Relaxed structures from a DFT study of these cases:
- an N vacancy with added 2 H near the interface of Si3N4 on Si(001)
- an N vacancy near the interface of Si3N4 on Si(001)

They can include metastable forms and reference structures, such as a clean host or a free molecule. Learned potentials proposed many of the starting structures, and made any amorphous part.

A periodic cell (H20N71Si163, charge -1), relaxed in r2SCAN:
254
Lattice="11.5491 0 0 0 11.5491 0 0.5542 0.4135 28.1478" pbc="T T T"
N 6.849 3.536 0.015
Si 6.553 8.957 0.027
N 11.392 5.04 0.105
N 6.539 10.647 0.105
H 0.082 6.011 0.266
N 4.027 3.916 0.449
N 4.14 0.263 0.551
Si 9.691 0.461 0.781
Si 9.905 4.567 0.972
Si 9.704 8.473 0.972
Si 2.467 3.459 1.133
Si 5.629 3.798 1.2
Si 2.535 11.533 1.217
Si 2.808 7.726 1.312
Si 5.628 11.426 1.386
Si 5.204 7.839 1.531
Si 9.954 2.37 2.204
Si 2.117 5.663 2.329
Si 9.755 6.393 2.375
Si 5.873 5.81 2.493
Si 9.618 10.212 2.479
Si 5.984 1.918 2.564
Si 2.158 9.643 2.556
Si 2.254 1.808 2.696
Si 5.702 9.688 2.909
Si 8.027 2.158 3.715
Si 0.177 6.052 3.69
Si 0.188 2.145 3.778
Si 7.859 6.045 3.763
Si 0.094 9.883 3.753
Si 3.957 5.769 3.875
Si 7.81 9.848 3.941
Si 4.137 1.927 4.043
Si 3.83 9.733 4.205
Si 0.178 4.104 5.101
Si 7.922 4.073 5.108
Si 0.166 7.922 5.128
Si 0.162 0.219 5.185
Si 7.887 0.265 5.217
Si 7.842 7.883 5.229
Si 4.041 3.923 5.289
Si 3.943 7.697 5.303
Si 4 0.118 5.482
Si 9.823 4.05 6.507
Si 9.806 7.851 6.535
Si 9.806 0.17 6.589
Si 2.061 4.024 6.556
Si 6.013 4.022 6.551
Si 2.02 7.84 6.603
Si 5.923 7.83 6.587
Si 2.011 0.196 6.681
Si 6.007 0.177 6.675
Si 9.813 2.14 7.907
Si 5.965 5.923 7.948
Si 9.813 5.942 7.923
Si 9.808 9.755 7.936
Si 2.042 2.145 7.981
Si 5.975 2.136 7.971
Si 2.058 5.925 7.952
Si 5.97 9.744 7.96
Si 2.071 9.759 7.967
Si 4.013 2.142 9.293
Si 7.91 2.133 9.306
Si 11.688 2.138 9.341
Si 4.013 5.946 9.283
Si 7.887 5.935 9.297
Si 11.713 5.923 9.326
Si 7.886 9.716 9.319
Si 11.718 9.732 9.34
Si 4.025 9.764 9.3
Si 4.029 0.171 10.594
Si 7.895 0.155 10.579
Si 11.721 0.159 10.616
Si 4.011 4.058 10.678
Si 7.887 4.053 10.699
Si 11.723 4.051 10.731
Si 4.027 7.837 10.697
Si 7.879 7.801 10.727
Si 11.732 7.806 10.737
Si 2.111 0.181 11.949
Si 5.971 0.195 11.916
Si 9.796 11.644 11.945
Si 5.932 4.069 12.04
Si 2.121 4.062 12.087
Si 9.802 4.058 12.074
Si 2.127 7.816 12.112
Si 5.935 7.812 12.1
Si 9.802 7.763 12.098
Si 9.804 2.035 13.229
Si 2.153 2.08 13.339
Si 5.924 2.099 13.298
Si 9.8 9.738 13.343
Si 2.077 9.834 13.33
Si 5.994 9.85 13.288
Si 2.163 5.915 13.588
Si 5.911 5.897 13.562
Si 9.821 5.898 13.585
Si 7.888 2.035 14.54
Si 11.713 1.982 14.549
Si 4.054 9.972 14.575
Si 4.062 2.137 14.744
Si 7.886 9.749 14.693
Si 11.704 9.741 14.709
Si 7.843 5.847 14.932
Si 11.789 5.881 14.969
Si 4.051 5.89 15.104
Si 7.896 11.742 15.94
Si 11.766 3.733 16.049
Si 4.135 8.18 15.996
Si 11.628 11.7 16.001
Si 4.018 0.239 16.107
Si 7.954 3.754 16.104
Si 7.815 7.875 16.163
Si 11.854 7.926 16.234
Si 4.059 3.736 16.503
H 9.691 9.792 17.123
Si 9.718 0.724 17.331
Si 9.786 8.306 17.34
Si 9.894 3.237 17.365
Si 2.344 8.617 17.404
Si 1.981 11.702 17.37
Si 6.043 11.721 17.36
Si 5.945 8.549 17.464
Si 1.898 3.111 17.59
Si 6.217 3.252 17.629
N 2.075 10.18 18.223
N 6.113 10.158 18.151
N 1.656 1.534 18.436
N 6.277 1.575 18.424
N 2.798 7.518 18.649
N 1.525 4.268 18.739
H 6.393 6.687 18.796
N 5.721 7.452 18.793
N 9.908 4.146 18.908
N 6.679 4.373 18.934
H 6.84 10.13 18.877
H 11.75 7.756 18.951
N 4.105 5.198 19.382
Si 4.214 6.931 19.414
Si 9.966 11.212 19.467
Si 8.29 4.131 19.644
N 11.159 9.959 19.552
Si 1.423 7.445 19.723
Si 9.879 8.75 19.651
Si 1.295 10.178 19.805
Si 11.608 4.566 19.85
Si 0.835 1.446 20.048
Si 2.518 4.889 20.019
N 8.772 10.115 20.145
N 10.717 0.97 20.226
Si 6.437 1.694 20.171
Si 5.408 4.378 20.201
H 10.099 1.768 20.317
N 1.207 5.949 20.324
N 7.84 2.638 20.554
N 5.124 2.747 20.695
N 0.591 3.04 20.683
N 1.74 8.822 20.707
N 1.663 11.581 20.769
H 6.214 8.729 20.872
N 9.298 7.781 20.998
N 8.319 5.071 21.097
N 4.015 7.284 21.134
N 6.003 0.525 21.439
N 10.819 5.052 21.429
Si 8.345 9.236 21.597
N 3 4.664 21.715
N 5.691 5.236 21.667
H 6.505 5.834 21.687
Si 9.537 6.158 21.716
Si 3.132 8.631 21.699
N 6.612 9.196 21.688
N 3.903 10.162 21.937
Si 11.174 3.491 22.029
Si 8.315 3.575 21.957
Si 4.938 1.781 22.102
H 3.141 2.343 22.105
H 3.775 0.842 22.201
Si 4.18 5.872 22.177
Si 5.615 10.518 22.212
Si 2.546 11.375 22.331
N 9.752 2.681 22.353
H 11.583 8.742 22.371
Si 2.392 3.441 22.746
H 2.013 1.159 22.797
H 11.014 11.638 22.811
N 11.322 8.033 23.046
N 0.756 3.203 23.238
N 2.502 8.138 23.166
N 8.947 9.555 23.235
N 9.249 6.47 23.437
N 8 3.824 23.675
N 5.362 2.005 23.779
Si 1.143 7.466 23.848
Si 9.824 8.111 23.821
N 10.886 11.538 23.818
N 8.185 0.941 23.855
Si 9.081 2.408 23.888
N 4.194 6.011 23.917
N 1.371 5.824 24.048
N 2.113 10.737 23.957
N 6.01 10.794 23.956
Si 9.216 11.09 24.167
N 3.052 3.598 24.309
Si 6.544 0.85 24.407
H 0.572 5.304 24.382
H 4.428 7.86 24.415
Si 8.375 5.346 24.466
Si 2.677 9.186 24.498
Si 11.963 2.775 24.826
Si 2.811 5.262 24.755
Si 0.796 11.531 24.788
N 7.019 6.305 24.883
N 4.308 8.762 24.868
Si 4.405 2.82 25.009
Si 5.473 5.649 24.995
N 10.253 2.526 25.06
Si 5.558 9.782 25.295
N 1.381 8.342 25.374
N 1.26 1.502 25.526
N 10.086 8.402 25.554
N 5.207 4.137 25.749
N 8.793 10.845 25.848
N 11.923 4.103 25.909
N 9.091 4.899 26.002
N 6.553 1.021 26.154
Si 10.283 3.736 26.236
N 11.865 10.695 26.154
N 3.886 1.765 26.28
N 6.979 8.846 26.288
Si 11.651 9.009 26.269
Si 8.814 9.233 26.348
Si 6.754 7.075 26.439
N 2.8 5.343 26.494
N 4.749 10.621 26.516
N 5.189 6.499 26.58
Si 2.273 1.732 26.925
Si 7.979 0.399 27.006
Si 5.01 0.68 26.971
H 4.064 10.066 27.012
Si 4.434 5.047 27.055
Si 1.394 4.588 27.157
H 10.216 3.268 27.62
Si 8.57 5.093 27.669
N 7.778 6.593 27.69
Si 11.98 11.067 27.821
N 9.008 1.333 27.891
N 2.033 3.19 27.937
H 2.98 8.32 28.03
N 11.599 9.237 28.043
N 2.017 11.893 27.983
H 7.746 2.983 28.105
H 8.381 7.322 28.06
N 8.837 9.012 28.063

A periodic cell (H20N71Si163, charge -1), relaxed in r2SCAN:
254
Lattice="11.5491 0 0 0 11.5491 0 0.5542 0.4135 28.1478" pbc="T T T"
N 6.857 3.537 0.026
Si 6.555 8.947 0.031
N 11.403 5.063 0.146
N 6.548 10.632 0.124
H 0.116 6.022 0.334
N 4.029 3.933 0.444
N 4.144 0.259 0.555
Si 9.705 0.469 0.792
Si 9.897 4.6 0.98
Si 9.71 8.486 0.959
Si 2.475 3.465 1.134
Si 5.627 3.802 1.199
Si 2.534 11.54 1.212
Si 2.809 7.726 1.318
Si 5.63 11.421 1.394
Si 5.204 7.836 1.537
Si 9.954 2.388 2.204
Si 2.122 5.663 2.337
Si 9.76 6.416 2.386
Si 5.875 5.809 2.499
Si 9.628 10.216 2.479
Si 5.983 1.919 2.563
Si 2.158 9.648 2.552
Si 2.258 1.812 2.696
Si 5.702 9.685 2.916
Si 8.028 2.161 3.713
Si 0.182 6.054 3.697
Si 0.19 2.15 3.776
Si 7.862 6.052 3.768
Si 0.098 9.88 3.756
Si 3.961 5.768 3.881
Si 7.815 9.848 3.939
Si 4.14 1.925 4.045
Si 3.829 9.733 4.207
Si 0.182 4.104 5.106
Si 7.926 4.075 5.108
Si 0.172 7.923 5.135
Si 0.165 0.221 5.183
Si 7.891 0.267 5.215
Si 7.846 7.887 5.233
Si 4.045 3.92 5.292
Si 3.946 7.697 5.306
Si 4.003 0.116 5.484
Si 9.827 4.048 6.509
Si 9.81 7.849 6.538
Si 9.809 0.168 6.589
Si 2.065 4.02 6.559
Si 6.019 4.02 6.553
Si 2.025 7.837 6.609
Si 5.926 7.83 6.589
Si 2.014 0.194 6.681
Si 6.012 0.175 6.675
Si 9.817 2.136 7.909
Si 5.97 5.921 7.949
Si 9.818 5.938 7.925
Si 9.813 9.753 7.937
Si 2.046 2.141 7.983
Si 5.981 2.133 7.972
Si 2.064 5.921 7.955
Si 5.974 9.742 7.963
Si 2.076 9.757 7.968
Si 4.018 2.136 9.294
Si 7.914 2.127 9.308
Si 11.693 2.131 9.343
Si 4.019 5.941 9.285
Si 7.892 5.929 9.299
Si 11.719 5.916 9.326
Si 7.891 9.71 9.32
Si 11.724 9.726 9.339
Si 4.03 9.759 9.301
Si 4.035 0.165 10.595
Si 7.9 11.697 10.58
Si 11.727 11.7 10.617
Si 7.892 4.046 10.701
Si 11.729 4.044 10.732
Si 4.018 4.051 10.68
Si 4.033 7.831 10.698
Si 7.885 7.795 10.73
Si 11.74 7.798 10.736
Si 5.976 0.185 11.918
Si 9.802 11.631 11.943
Si 2.117 11.721 11.949
Si 5.938 4.06 12.044
Si 9.809 4.049 12.076
Si 2.127 4.053 12.088
Si 2.133 7.807 12.112
Si 5.941 7.804 12.103
Si 9.811 7.753 12.097
Si 9.813 2.022 13.224
Si 2.161 2.07 13.337
Si 5.931 2.089 13.3
Si 9.807 9.724 13.344
Si 2.084 9.825 13.33
Si 5.999 9.84 13.292
Si 2.17 5.906 13.588
Si 5.916 5.888 13.565
Si 9.829 5.89 13.586
Si 7.901 2.017 14.535
Si 11.722 1.968 14.546
Si 4.058 9.96 14.578
Si 4.067 2.125 14.745
Si 7.894 9.728 14.694
Si 11.711 9.734 14.71
Si 7.851 5.836 14.931
Si 11.797 5.873 14.971
Si 4.054 5.876 15.109
Si 7.916 11.722 15.933
Si 11.771 3.72 16.042
Si 4.132 8.167 16
Si 11.642 11.692 16.005
Si 7.966 3.739 16.091
Si 4.026 11.777 16.11
Si 7.811 7.858 16.173
Si 11.856 7.921 16.235
Si 4.062 3.718 16.509
H 9.696 9.789 17.113
Si 9.733 0.72 17.331
Si 9.787 8.303 17.334
Si 6.061 11.697 17.344
Si 9.902 3.229 17.362
Si 2.344 8.607 17.412
Si 1.992 11.692 17.384
Si 5.935 8.526 17.476
Si 1.889 3.089 17.592
Si 6.233 3.231 17.61
N 6.123 10.139 18.148
N 2.095 10.174 18.242
N 6.311 1.548 18.397
N 1.654 1.516 18.46
N 2.78 7.483 18.639
N 1.497 4.234 18.743
H 6.392 6.694 18.844
N 5.69 7.431 18.806
N 9.916 4.143 18.902
N 6.698 4.372 18.9
H 6.863 10.114 18.861
H 11.719 7.713 18.983
N 4.085 5.144 19.372
Si 4.185 6.873 19.407
N 11.177 9.953 19.549
Si 9.984 11.209 19.465
Si 8.294 4.121 19.63
Si 9.892 8.745 19.64
Si 1.415 7.408 19.724
Si 1.306 10.163 19.817
Si 11.591 4.553 19.851
Si 2.501 4.817 20.03
Si 0.837 1.45 20.073
Si 6.451 1.676 20.144
N 8.788 10.117 20.134
Si 5.422 4.353 20.158
N 10.734 0.941 20.264
N 1.219 5.915 20.334
H 10.11 1.727 20.415
N 7.859 2.62 20.534
N 5.175 2.729 20.625
N 0.564 3.036 20.715
N 1.756 8.796 20.693
N 1.689 11.578 20.806
H 6.243 8.759 20.852
N 9.301 7.785 20.988
N 8.298 5.068 21.081
N 3.962 7.175 21.135
N 10.793 5.067 21.418
N 5.959 0.54 21.454
Si 8.371 9.242 21.592
N 2.955 4.505 21.71
N 5.666 5.167 21.661
H 6.441 5.814 21.711
Si 9.508 6.163 21.704
Si 3.146 8.561 21.679
N 6.643 9.205 21.68
Si 8.296 3.573 21.946
N 3.966 10.082 21.874
Si 11.133 3.517 22.045
Si 5.005 1.882 22.135
Si 4.129 5.746 22.172
Si 5.653 10.518 22.218
Si 2.706 11.283 22.22
H 3.708 2.518 22.331
H 3.659 0.846 22.415
H 2.105 1.783 22.434
N 9.729 2.676 22.353
H 11.582 8.728 22.359
Si 2.319 3.257 22.759
H 11.007 11.639 22.788
N 11.329 8.025 23.042
N 2.49 8.194 23.156
N 8.966 9.564 23.229
N 0.656 3.367 23.315
N 9.222 6.484 23.422
N 7.985 3.836 23.664
H 0.669 5.209 23.744
N 5.445 2.01 23.822
Si 9.831 8.11 23.814
N 10.886 11.562 23.798
N 8.194 0.936 23.86
Si 9.062 2.419 23.894
N 4.156 5.967 23.897
Si 1.154 7.494 23.864
N 2.12 10.855 23.854
N 6.024 10.791 23.962
N 1.353 5.863 24.092
Si 9.227 11.096 24.169
N 3.015 3.541 24.312
Si 6.57 0.841 24.438
H 4.392 7.893 24.38
Si 2.676 9.271 24.449
Si 8.348 5.362 24.454
Si 2.772 5.21 24.744
N 4.297 8.798 24.832
Si 0.791 11.583 24.759
Si 11.907 2.824 24.87
N 6.985 6.316 24.864
Si 4.412 2.812 25.006
Si 5.438 5.655 24.98
N 10.205 2.533 25.092
N 1.403 8.421 25.349
Si 5.564 9.781 25.297
N 1.249 1.542 25.509
N 10.099 8.411 25.545
N 5.185 4.146 25.746
N 8.807 10.843 25.853
N 11.868 4.101 25.991
N 9.056 4.931 25.992
N 11.89 10.73 26.127
N 6.566 0.999 26.181
Si 11.656 9.046 26.249
N 3.892 1.754 26.276
Si 10.226 3.755 26.258
N 6.976 8.847 26.283
Si 8.818 9.227 26.344
Si 6.728 7.077 26.425
N 2.779 5.34 26.483
N 4.747 10.613 26.52
N 5.156 6.516 26.559
Si 2.276 1.754 26.915
Si 5.012 0.672 26.978
Si 4.412 5.058 27.046
H 4.051 10.06 27.001
Si 7.989 11.933 27.026
Si 1.377 4.604 27.179
H 10.064 3.282 27.63
Si 8.557 5.111 27.667
N 7.737 6.596 27.689
Si 11.986 11.095 27.803
N 9.01 1.319 27.915
N 2.043 3.202 27.943
H 2.981 8.316 28.034
N 11.593 9.271 28.018
N 2.022 11.911 27.972
H 7.756 2.985 28.118
H 8.346 7.325 28.052
N 8.838 8.997 28.056

A periodic cell (H20N71Si163, charge -1), relaxed in r2SCAN:
254
Lattice="11.5491 0 0 0 11.5491 0 0.5542 0.4135 28.1478" pbc="T T T"
N 6.879 3.539 0.031
Si 6.575 8.953 0.022
N 11.42 5.065 0.14
N 6.55 10.642 0.099
H 0.123 6.028 0.324
N 4.155 0.259 0.545
N 4.056 3.906 0.451
Si 9.703 0.475 0.761
Si 9.738 8.496 0.945
Si 9.924 4.588 0.988
Si 2.491 3.462 1.134
Si 5.652 3.795 1.211
Si 2.546 11.546 1.204
Si 2.822 7.73 1.308
Si 5.639 11.42 1.381
Si 5.22 7.84 1.528
Si 9.961 2.379 2.2
Si 2.137 5.668 2.332
Si 9.774 6.419 2.377
Si 5.886 5.814 2.498
Si 2.166 9.652 2.543
Si 9.638 10.225 2.465
Si 5.995 1.912 2.568
Si 2.265 1.812 2.695
Si 5.712 9.687 2.908
Si 8.036 2.163 3.716
Si 0.192 6.058 3.692
Si 0.105 9.888 3.75
Si 0.195 2.148 3.774
Si 7.873 6.059 3.764
Si 3.97 5.776 3.881
Si 7.825 9.854 3.93
Si 4.145 1.93 4.045
Si 3.836 9.74 4.199
Si 0.181 4.107 5.101
Si 7.927 4.081 5.106
Si 0.171 7.929 5.13
Si 0.165 0.223 5.184
Si 7.893 0.268 5.215
Si 7.847 7.895 5.23
Si 4.045 3.927 5.292
Si 3.945 7.707 5.306
Si 4.001 0.121 5.482
Si 9.825 4.056 6.508
Si 9.808 7.859 6.539
Si 9.808 0.174 6.591
Si 2.061 4.026 6.557
Si 6.018 4.029 6.552
Si 2.02 7.846 6.608
Si 5.925 7.84 6.589
Si 2.011 0.199 6.683
Si 6.01 0.181 6.673
Si 9.807 2.145 7.909
Si 5.963 5.931 7.948
Si 9.809 5.947 7.925
Si 9.802 9.763 7.944
Si 2.037 2.148 7.983
Si 5.974 2.141 7.971
Si 2.052 5.928 7.955
Si 2.063 9.764 7.973
Si 5.965 9.752 7.967
Si 4.009 2.146 9.293
Si 7.904 2.138 9.311
Si 11.681 2.141 9.343
Si 4.008 5.949 9.283
Si 7.882 5.943 9.302
Si 11.705 5.925 9.331
Si 7.877 9.728 9.33
Si 11.709 9.737 9.349
Si 4.015 9.767 9.304
Si 4.013 0.175 10.595
Si 7.88 0.167 10.596
Si 11.705 0.166 10.624
Si 4.002 4.061 10.68
Si 7.877 4.059 10.703
Si 11.709 4.051 10.736
Si 4.013 7.838 10.699
Si 7.865 7.81 10.734
Si 11.718 7.807 10.745
Si 5.945 0.201 11.927
Si 2.095 0.191 11.953
Si 5.921 4.074 12.045
Si 9.783 11.653 11.962
Si 2.108 4.066 12.087
Si 9.787 4.059 12.085
Si 2.112 7.817 12.117
Si 5.917 7.816 12.105
Si 9.785 7.771 12.107
Si 9.777 2.042 13.256
Si 2.133 2.09 13.345
Si 5.883 2.109 13.31
Si 2.067 9.841 13.325
Si 5.976 9.852 13.295
Si 9.792 9.743 13.359
Si 2.136 5.913 13.594
Si 5.886 5.901 13.568
Si 9.793 5.902 13.591
Si 7.842 1.998 14.551
Si 11.7 2.007 14.567
Si 4.034 9.986 14.579
Si 7.869 9.725 14.699
Si 11.708 9.755 14.716
Si 4.022 2.177 14.773
Si 7.814 5.83 14.941
Si 11.755 5.906 14.975
Si 4.021 5.902 15.109
Si 4.113 8.184 15.986
Si 7.867 11.701 15.962
Si 11.64 11.718 16.003
Si 4.023 0.264 16.104
Si 7.828 3.719 16.104
Si 11.669 3.769 16.066
Si 7.809 7.854 16.175
Si 11.862 7.949 16.245
Si 3.968 3.782 16.557
H 9.684 9.794 17.105
Si 9.715 0.669 17.32
Si 9.762 3.136 17.297
Si 9.796 8.311 17.328
Si 2.355 8.636 17.424
Si 6.021 11.664 17.398
Si 2.002 11.785 17.363
Si 5.916 8.483 17.46
Si 6.115 3.179 17.671
Si 1.772 3.289 17.667
N 6.077 10.087 18.17
N 2.151 10.246 18.199
N 1.629 1.643 18.438
N 6.237 1.511 18.47
N 2.753 7.486 18.643
H 6.327 6.548 18.723
N 5.65 7.307 18.704
N 1.282 4.482 18.837
N 9.742 3.96 18.889
H 6.797 10.058 18.902
N 6.539 4.261 18.997
H 11.658 7.591 19.151
N 3.962 5.086 19.42
Si 4.161 6.819 19.408
N 11.273 9.954 19.509
Si 10.039 11.175 19.46
Si 10.013 8.711 19.625
Si 8.141 4.032 19.69
Si 11.316 4.271 19.726
Si 1.457 7.456 19.831
Si 1.411 10.227 19.791
Si 0.888 1.425 20.061
N 8.876 10.072 20.13
Si 6.341 1.62 20.244
Si 2.371 4.956 20.201
N 10.79 0.875 20.298
Si 5.217 4.201 20.261
H 10.178 1.632 20.583
N 4.938 2.552 20.736
N 7.711 2.603 20.663
N 0.537 2.984 20.69
N 1.862 8.897 20.676
N 1.86 11.642 20.741
N 1.54 6.213 20.83
H 6.264 8.571 20.927
N 9.366 7.747 20.954
N 8.301 5.041 21.097
N 4.172 7.231 21.142
N 10.837 5.061 21.214
N 6.011 0.411 21.459
H 6.485 5.67 21.555
Si 9.543 6.139 21.645
Si 8.434 9.182 21.558
N 5.679 5.069 21.68
Si 3.228 8.559 21.654
N 6.721 9.091 21.676
N 3.091 4.516 21.773
N 4.077 10.043 21.878
Si 8.234 3.576 22.008
Si 11.17 3.561 22.022
Si 4.715 1.479 22.116
Si 4.221 5.811 22.191
Si 5.754 10.407 22.214
Si 2.981 11.388 22.164
H 2.698 2.125 22.313
H 0.858 0.834 22.367
N 9.743 2.761 22.359
H 11.61 8.773 22.366
H 0.8 1.455 22.759
Si 2.369 3.452 22.841
H 10.951 11.5 22.818
N 11.365 8.031 23.011
N 2.559 8.186 23.127
N 8.983 9.521 23.21
N 0.705 3.395 23.283
N 9.315 6.42 23.396
N 7.971 3.809 23.724
N 8.2 0.937 23.845
N 5.285 1.911 23.759
Si 1.21 7.515 23.809
Si 9.873 8.09 23.796
N 2.22 10.911 23.799
N 10.867 11.467 23.83
Si 9.087 2.409 23.9
N 4.225 6.01 23.926
N 6.099 10.736 23.952
N 1.411 5.888 24.118
Si 9.204 11.057 24.166
Si 6.54 0.832 24.38
N 3.037 3.61 24.384
H 4.415 7.878 24.405
Si 2.728 9.306 24.395
Si 8.402 5.343 24.463
H 0.599 5.393 24.459
Si 0.836 11.576 24.711
Si 11.957 2.846 24.849
Si 2.845 5.294 24.791
N 4.325 8.792 24.84
N 7.054 6.316 24.87
Si 4.416 2.799 25.003
Si 5.512 5.636 24.99
N 10.26 2.541 25.07
N 1.428 8.477 25.287
Si 5.601 9.765 25.297
N 1.281 1.552 25.473
N 10.127 8.41 25.531
N 5.238 4.12 25.736
N 8.798 10.831 25.847
N 11.913 4.136 25.959
N 9.102 4.914 26.009
N 6.562 1.014 26.134
N 11.938 10.753 26.108
Si 11.69 9.071 26.215
N 3.9 1.768 26.292
Si 10.275 3.741 26.263
N 7.002 8.834 26.291
Si 8.844 9.22 26.34
Si 6.784 7.068 26.436
N 2.83 5.365 26.528
N 4.775 10.619 26.501
N 5.226 6.481 26.574
Si 2.285 1.757 26.906
Si 5.024 0.676 26.963
H 4.053 10.073 26.953
Si 7.982 11.942 26.993
Si 4.468 5.032 27.055
Si 1.414 4.616 27.184
H 10.183 3.258 27.637
Si 8.591 5.102 27.681
N 7.795 6.597 27.701
Si 12.001 11.106 27.783
N 9.009 1.331 27.878
N 2.049 3.205 27.938
H 2.993 8.317 28.025
N 11.612 9.287 27.993
N 2.029 11.924 27.969
H 7.772 2.984 28.111
H 8.402 7.328 28.064
N 8.861 9.009 28.054
